[PBEsol] Ti4PdPtNi2Si4 (space group Pm): computed lowest direct bandgap = 0.785 eV
[HSE06] Sr2AlNbO6 (space group Fm-3m), +2.4% uniaxial strain along [111]: computed lowest direct bandgap = 4.510 eV, elastic strain energy = 6.418 meV/atom, uniaxial stress (+ tensile, − compressive) = 7.244 GPa
[HSE06] Ag3P11 (space group Cm), -1% isotropic strain within the (100) plane: computed lowest direct bandgap = 1.859 eV, median optical transition energy = 4.788 eV
[LDA] Ca2GeO4 (space group Ama2), in the Sr2GeO4 lattice: computed lowest direct bandgap = 2.920 eV
[optB88-vdW] Sn6SSeTe4 (space group Cm): computed lowest direct bandgap = 0.209 eV
[PBEsol] In2Ga2BAs5 (space group Cm), -1% uniaxial strain along [100] (remark: doubtful: the gap is so narrow that the bands may be crossed or inverted): computed lowest direct bandgap = 0.161 eV
[M06-SX] WMo3Se8 (space group P-6m2), -3% biaxial strain parallel to (0001), zero out-of-plane strain: computed lowest direct bandgap = 2.433 eV
[HSE06] SrCa2NP (space group P4/mmm): computed lowest direct bandgap = 1.172 eV
[HSE06] Ba2Lu2O5 (space group C2/m): computed lowest direct bandgap = 4.760 eV, median optical transition energy = 10.12 eV
[LDA] Rb3TaCO8 (space group Cm): computed lowest direct bandgap = 3.398 eV
[PBEsol] MgZn7O8 (space group Cm), +1.6% biaxial strain parallel to (100), zero out-of-plane strain: computed lowest direct bandgap = 0.906 eV
[GLLB-SC] SrBi2O6 (space group P-31m), 7.5 GPa: computed lowest direct bandgap = 3.489 eV